Calculated properties

We ran r2SCAN on r2SCAN+rVV10 geometries on the 6-cation-layer rutile (P42/mnm) TiO₂(101) slab in vacuum ((2×1) cell, 2 HCl(ads)/50 Å² on each side) (remark: not checked against measurements; these methods wrongly put other TiO2 phases below rutile) and found that its ΔE vs. bulk rutile (P42/mnm) + free HCl at 0 K is 62.9 meV per cation.